Crystal & Space group & Functional & Result \\
\hline
orthorhombic Ca-Pt-Ag compound Ca$_{2}$Pt$_{5}$Ag$_{5}$ & #47 & r2SCAN & Bader partial charge averaged over Ca sites 1.52 e; Bader partial charge averaged over Pt sites -0.56 e; Bader partial charge averaged over Ag sites -0.05 e \\
tetragonal La-Zr-Sn compound LaZrSn & #129 & r2SCAN & density of states at the Fermi level 0.54 per eV per atom \\
hexagonal Y-Mg-Ru compound Y$_{2}$MgRu$_{3}$ & #194 & r2SCAN & magnetic moment 0.33 μ_B/atom \\
Ba8MgAu2 & C2/m & r2SCAN & Bader partial charge averaged over Ba sites 0.73 e; Bader partial charge averaged over Mg sites -1.73 e; Bader partial charge averaged over Au sites -2.04 e \\
GeAs & R-3m & r²SCAN+rVV10 & ρλ product along the least favorable axis 296 ×10⁻¹⁶ Ω m² \\
monoclinic MgO$_{6}$PbSi$_{2}$ & #15 & r²SCAN shifted to the HSE06 gap & lowest photon energy with direct absorption coefficient α$_{dir}$ ≥ 1 μm⁻¹ 5.20 eV; calculated energy difference ΔE (absorption onset minus band gap) 0.04 eV; lowest photon energy with direct absorption coefficient α$_{dir}$ ≥ 10 μm⁻¹ 5.86 eV; 589 nm absorption coefficient due to k-conserving transitions 0.00 per μm; ideal solar cell efficiency for a 0.5 μm thick absorber with direct absorption only 0.0 % \\
La2Pt4In5 & Fmmm & r2SCAN & formation energy -0.76 eV atom⁻¹ \\
triclinic FeMn$_{2}$O$_{24}$P$_{6}$V$_{3}$ & #1 & r²SCAN+U shifted to the HSE06 gap & zero-frequency electronic refractive index 1.89; high-frequency dielectric constant ε$_{∞}$ 3.56; refractive index at 589 nm 1.73; long-wavelength refractive-index anisotropy 0.033; birefringence Δn at 589 nm 0.393; lowest photon energy with direct absorption coefficient α$_{dir}$ ≥ 1 μm⁻¹ 1.83 eV \\